{"formula": "B₂Gd₃Ni₇", "sg": "P6₃/mmc", "xc": "DFT (r2SCAN)", "volume per atom [Å^3/atom]": 13.2}
{"formula": "LiCuO", "sg": "I4/mmm", "xc": "phonons at Γ and the response to a field (r²SCAN)", "total (electronic + ionic) dielectric constant passed to AMSET": 7.9, "effective phonon energy for polar optical scattering [meV]": 66}
{"formula": "AlO₃Si", "sg": "P3̄1m", "xc": "r²SCAN0", "volume per atom [Å^3/atom]": 10.6}
{"formula": "Co₂Dy₃Ge₄", "sg": "C2/m", "xc": "DFT (r2SCAN)", "mass density [g/cm³]": 8.87, "energy above the lowest-energy combination of other phases [meV/atom]": 12, "density of states at the Fermi energy [per eV per atom]": 0.46}
{"formula": "N₆YZr₄", "sg": "Cmcm", "xc": "DFT (r2SCAN)", "spectral width of the transparent region above the lowest plasmon frequency [eV]": 0.10, "spectral width of the hyperbolic region [eV]": 0.40, "C*": 13, "CIELAB L*": 52, "a*": -2, "b*": -12}
{"formula": "BeNi₂Si", "sg": "Fm3̄m", "xc": "DFT (r2SCAN)", "root-mean-square Fermi speed ⟨v_F²⟩^(1/2) [10⁵ m/s]": 7.38, "plasma frequency ω_p along a [eV]": 7.58, "b-axis plasma frequency [eV]": 7.58, "plasma frequency along the c axis [eV]": 7.58}
{"formula": "N₂S₂", "sg": "P2₁/c", "case": "(012) face", "xc": "r²SCAN+rVV10", "surface formation energy [J m-2]": 0.19}
{"formula": "CdHg₂STe₂", "sg": "Cmc2₁", "xc": "hybrid DFT (HSE06)", "computed direct band gap [eV]": 0.66}